DFT results

clean Mo(110), surface Mo atom (bonded to 10 Mo, and to 2 C and Ru of the adsorbate; 0.1 Å above the adsorbate-free surface's top heavy atom; one of 2 alike) beside intact adsorbed (2,4-dimethylpentadienyl)(ethylcyclopentadienyl)ruthenium, at a coverage of 0.89/nm²
functional: r2SCAN ΔSCF on r2SCAN+rVV10 geometries
remark: its lab check passed, but had no case like this; partly dissociated, with a bond stretched by over 18%
Mo 3d5/2 binding energy (referenced to the Fermi level, calibrated to one measured line): 227.90 eV
ΔBE(Mo 3d5/2) vs. the substrate peak: 0.00 eV
initial-state contribution to the Mo 3d5/2 core-level shift relative to the substrate peak: 0.02 eV
core-hole screening contribution to the Mo 3d5/2 BE shift relative to the substrate signal: -0.02 eV